DFT results

When interstitial B in diamond cubic Si [Fd-3m] (charge 0, spin 1/2, about Cs symmetry, nucleus: Si with 4 Si at 2.35 to 2.36 Å, 5.61 Å from the atom with the most spin, mean of 2 alike) is calculated with r2SCAN on HSE06 geometries (remark: this charge is never the stable one; the isotropic part lacks core polarization), the isotropic ²⁹Si hyperfine coupling a is -24.3 MHz and the axial ²⁹Si hyperfine coupling b (A∥ = a + 2b) is -2.33 MHz.

We ran r2SCAN on HSE06 geometries on the Ga_Si defect in β-Si3N4 (charge 0, spin 1/2, about Cs symmetry, nucleus: Si with 4 N at 1.68 to 1.76 Å, 3.48 Å from the atom with the most spin, mean of 2 alike) (remark: the isotropic part lacks core polarization) and found that its isotropic ²⁹Si hyperfine coupling a is 5.23 MHz and its axial ²⁹Si hyperfine coupling b (A∥ = a + 2b) is -0.35 MHz.

When the V_C–Si_C complex in 4H-SiC [P6_3mc] (4H polytype, charge +1, spin 1/2, on the quasi-cubic site of C and the quasi-cubic site of C, about C1 symmetry, nucleus: Si with 2 C at 1.89 Å and 2 Si at 2.20 to 2.56 Å, 3.2 Å from the atom with the most spin) is calculated with HSE06 (remark: the isotropic part lacks core polarization), the isotropic ²⁹Si hyperfine coupling a is -189 MHz and the axial ²⁹Si hyperfine coupling b (A∥ = a + 2b) is -10.6 MHz.